Calculated properties

Task: estimate the r2SCAN+rVV10 result for C11H11NO3S [P-1].
Answer: m_e* (DOS) 8.5 m₀, 300 K effective density of conduction-band states N_C 6.2e+20 cm⁻³, CB1–CB2 separation 0.03 eV, hole mass 8.6 m₀, valence-band density-of-states effective mass 11 m₀ and effective density of states for holes at T = 300 K 9.2e+20 cm⁻³

Q: What does r2SCAN+rVV10 give for C6H4ClN3 [Fdd2]?
A: The 3p orbital population per Cl atom (occupied states) is 4.8 and the occupied Cl 3p band center relative to the valence band maximum is -3.47 eV.

Task: estimate the r2SCAN result for the Mg-Zn-Al compound Mg4Zn2Al [R-3m].
Answer: R at λ = 450 nm 80 %, R at λ = 550 nm 79 %, R at λ = 633 nm 80 % and R at λ = 650 nm 80 %

Q: What does r2SCAN+rVV10 shifted to the HSE06 gap give for potassium tin bromide (KSnBr3) [Cmcm]?
A: The lowest photon energy with direct absorption coefficient α_dir ≥ 1 μm⁻¹ is 2.94 eV, the computed onset energy in excess of the band gap E_g is 0.21 eV, the lowest photon energy with direct absorption coefficient α_dir ≥ 10 μm⁻¹ is 3.23 eV, the direct absorption coefficient at 589 nm is 0.00 per μm and the ideal PCE at 0.5 μm absorber thickness (direct transitions only) is 4.9 %.

Task: estimate the r2SCAN result for Y2Al3Ge2 [C2/m].
Answer: Im ε_inter at ħω = 3 eV 19 and Im ε_inter at ħω = 5 eV 8.4

Task: estimate the r2SCAN+U result for copper nickel chromium oxide (CuNiCr2O8) [C2/m].
Answer: dE_g/dP -39.1 meV/GPa, computed bandgap volume deformation potential α_V 2.62 eV, computed direct band gap deformation potential ∂E_g,dir/∂ln V 2.71 eV, d ln μ/d ln V of the magnetic moment μ 0.05 and K 67.0 GPa

Task: estimate the r2SCAN result for vanadium manganese iron silicide (VMnFeSi) [F-43m].
Answer: elastic modulus c11 518 GPa, elastic modulus c12 159 GPa and elastic modulus c44 170 GPa

Task: estimate the r2SCAN result for strontium copper zinc silicide (Sr2CuZn4Si3) [P-4m2].
Answer: R at λ = 450 nm 51 %, R at λ = 550 nm 49 %, R at λ = 633 nm 45 % and R at λ = 650 nm 44 %

Task: estimate the r2SCAN result for testibiopalladite (PdSbTe).
Answer: ε_1 at 633 nm 3.1 and ε_2 at 633 nm 22

Task: estimate the r2SCAN result for barium gallium silicide (BaGa2Si2) [Pnma].
Answer: R at λ = 450 nm 57 %, R at λ = 550 nm 56 %, R at λ = 633 nm 51 % and R at λ = 650 nm 50 %

Task: estimate the r2SCAN result for Pd5CuP [P4/mmm].
Answer: shortest Pd–P bond length 2.40 Å and shortest Pd–Cu bond length 2.75 Å

Q: What does r2SCAN give for Nb3PtN [Cmcm]?
A: The Im ε_inter at ħω = 0.5 eV is 96, the Im ε_inter at ħω = 0.75 eV is 56, the Im ε_inter at ħω = 1 eV is 47, the Im ε_inter at ħω = 1.25 eV is 43, the Im ε_inter at ħω = 1.5 eV is 34 and the Im ε_inter at ħω = 2 eV is 30.

Task: estimate the r2SCAN result for YbPdIn2 [Cmcm].
Answer: modulus of rigidity (G) 29.2 GPa, Young's modulus E 77.4 GPa, transverse contraction ratio 0.33, crystal density 9.48 g/cm3, K 74.4 GPa and universal elastic anisotropy index 0.94

Q: What does r2SCAN give for K5CuO5C [Aem2]?
A: The ΔE_f is -1.53 eV/atom.

Task: estimate the r2SCAN result for the V-Ir-Pd compound V6IrPd [Pm-3].
Answer: mean Bader effective charge Q_B of V 0.72 e, mean Bader effective charge Q_B of Ir -2.45 e and mean Bader effective charge Q_B of Pd -1.84 e

Task: estimate the r2SCAN result for NiSn [Pbam].
Answer: R at λ = 450 nm 41 %, R at λ = 550 nm 49 %, R at λ = 633 nm 54 % and R at λ = 650 nm 54 %